With DFT-HSE06, we obtain for ZrS3 (P21/m) a theoretical band-gap energy of 1.92 eV. In experiments on ZrS3 (P21/m), the optical gap is 2.17 eV (monoclinic, single crystal, optical transmission). With DFT-r2SCAN, we obtain for the (101) facet of tetragonal zirconium dioxide an E$_{ad}$ (intact H$_2$, r2SCAN) of -0.09 eV. With r2SCAN+rVV10, we obtain for an interstitial Ne atom ($\mathrm{Ne_{i}}$) in CuGeAsTe (#160) an interstitial neon binding energy of -1.25 eV, a V(host + one Ne atom) − V(host) of 11.4 Å^3 and a total magnetic moment of the cell with one extra Ne atom relative to the pristine cell of 0.00 μ_B. With DFT-r2SCAN, we obtain for the (131) facet of Ga$_{16}$Al$_{16}$As$_{31}$P (#42) a surface energy γ of 0.96 J m-2. Calculations on Ta$_3$SiN (#63) with DFT-r2SCAN yield a magnetic moment per atom of 0.00 μB per atom. With G0W0 from r2SCAN, we obtain for Hg$_2$Mo$_2$O$_7$ (#13) a theoretical E$_g$,dir − E$_g$ (G0W0, no excitonic effects) of 0.10 eV. Calculations on HfCd$_7$In$_{16}$Ge$_8$As$_{32}$ (#121) with r2SCAN+rVV10 (remark: the magnetic order is undecided) yield a largest site-resolved magnetic moment of 0.32 μ_B, a magnetization of 0.01 T and a modulus of the electron spin polarization P(E$_F$) of 1 %. With DD-RSH-CAM with spin-orbit coupling, we obtain for chalcopyrite cadmium silicon arsenide (#122) a theoretical band-gap energy of 1.55 eV. When it is measured, the band gap is 1.55 eV (chalcopyrite).